First-principles data

α-cristobalite SiO2(101) with 4.9 single silanols per nm², surface O atom (bonded to H and Si, and to W of the adsorbate; donating an H bond to O; level with the adsorbate-free surface's top heavy atom) beside intact adsorbed WOF4, coverage 0.61 per nm² by PBEsol ΔSCF on r²SCAN+rVV10 geometries (remark: its lab check passed, but had no case like this) -> O 1s BE (vs. E$_{vac}$ of the adsorbate-free surface, one-point calibration to experiment) 539.25 eV, O 1s binding energy shift relative to the substrate peak 1.31 eV
bare m-HfO$_{2}$($\bar{1}$11) surface, surface O atom (bonded to 3 Hf, and to Hf of the adsorbate; 0.2 Å below the adsorbate-free surface's top heavy atom) beside the adsorbed product of the step HfCl4 → HfCl3* + Cl*, adsorption density 0.76 nm⁻² by HSE06 ΔSCF on r²SCAN+rVV10 geometries (remark: its lab check passed, but had no case like this; the product may have lower forms) -> O 1s BE (vs. E$_{vac}$ of the adsorbate-free surface, one-point calibration to experiment) 536.00 eV, O 1s binding energy shift relative to the substrate peak 0.52 eV